DFT results

Q: What does r2SCAN+rVV10 give for Pd(001) on AlN(10−10)?
A: The spacing is 2.03 Å.

Q: What does r2SCAN+rVV10 give for Sb(0001) on LaAlO3(10−14)?
A: The spacing is 2.58 Å.

Q: What does r2SCAN+rVV10 give for K(110) on CaO(001)?
A: The spacing is 3.75 Å.

Q: What does r2SCAN+rVV10 give for Pd(001) on bixbyite-structured In2O3(110)?
A: The spacing is 2.03 Å.

Q: What does r2SCAN+rVV10 give for Mo(110) on InTaO4(010) (wolframite structure)?
A: The spacing is 1.89 Å.

Task: estimate the r2SCAN+rVV10 result for Pt(111) on ZrSi(210).
Answer: spacing 1.58 Å

Q: What does r2SCAN+rVV10 give for Pd(001) on diamond-structured C(001)?
A: The spacing is 1.81 Å.

Task: estimate the r2SCAN+rVV10 result for V(110) on corundum-structured Al2O3(11−20).
Answer: spacing 1.51 Å

Q: What does r2SCAN+rVV10 give for Au(111) on TiO2-ended SrTiO3(001) (cubic perovskite structure)?
A: The spacing is 2.54 Å.

Q: What does r2SCAN+rVV10 give for Pd(111) on rutile-structured TiO2(100)?
A: The spacing is 1.94 Å.

Q: What does r2SCAN+rVV10 give for In(101) on MgSiN2(100)?
A: The spacing is 2.37 Å.

Q: What does r2SCAN+rVV10 give for Pb(001) on LaGaO3(120) (orthorhombic perovskite structure)?
A: The spacing is 2.25 Å.

Q: What does r2SCAN+rVV10 give for Cu(111) on SrF2(110)?
A: The spacing is 2.50 Å.

Task: estimate the r2SCAN+rVV10 result for Os(0001) on GaN(11−20).
Answer: spacing 1.52 Å

Q: What does r2SCAN+rVV10 give for Pt(001) on β-gallia-structured Ga2O3(010)?
A: The spacing is 1.84 Å.

Task: estimate the r2SCAN+rVV10 result for TiAl(101) on NbC(001).
Answer: spacing 1.58 Å